Simulation summary

HSE06 hybrid DFT run on Br9C2Pr5 [No. 14] (remark: 4f levels left out) finished: calculated E_gap = 2.14 eV
r2SCAN meta-GGA run on Ba3Pt4As4 [Immm] finished: bare Drude plasma energy = 3.37 eV, minimum principal-axis bare plasma energy ħω_p,min = 2.11 eV, lowest plasmon frequency = 12.34 eV, plasmonic FOM (−Re ε/Im ε) at 633 nm = 0.18, solar absorptance α_s (opaque) = 50 %, visible light transmittance of a 10 nm film = 42 %
r2SCAN meta-GGA run on Pd6In2B [Fm-3m] finished: second-order elastic constant C11 = 206 GPa, second-order elastic constant C12 = 140 GPa, second-order elastic constant C44 = 39.1 GPa
r2SCAN meta-GGA run on Cu4Ge2Mg3 [No. 189] finished: Bader volume averaged over Mg sites = 6.1 Å3, Bader volume averaged over Cu sites = 16.6 Å3, Bader volume averaged over Ge sites = 27.2 Å3
r2SCAN meta-GGA run on CoCu2S4Si [No. 31] finished: Cu-site V_zz = -1.79 ×10²¹ V/m², electric field gradient asymmetry η at the copper nucleus = 0.57, size of the Cu NMR quadrupolar coupling C_Q = 9.52 MHz, maximum copper nuclear quadrupole resonance (NQR) frequency = 5.01 MHz, Co-site V_zz = 2.62 ×10²¹ V/m², electric field gradient asymmetry η at the cobalt nucleus = 0.35
r2SCAN+rVV10 run on C10H12Br7Mo3S8 [No. 2] finished: ΔE_hull = 199 meV atom⁻¹, E_coh = 4.11 eV atom⁻¹, volumetric mass density = 3.03 g/cm³
r2SCAN+rVV10 run on AgCeEuTe3 [No. 63] finished: ΔE_hull = 10 meV atom⁻¹, E_coh = 4.31 eV atom⁻¹, volumetric mass density = 6.89 g/cm³, spin-orbit-corrected formation energy per atom = -1.371 eV atom⁻¹
r2SCAN meta-GGA run on BCIrTh [No. 129] finished: density of states at the Fermi level with spin-orbit coupling = 0.23 per eV per atom